Computed values

According to MS-PBEl, LaIrAg (Imma) (remark: doubtful: it includes the strain energy of another functional's geometry) has a formation energy of -0.4 eV atom⁻¹.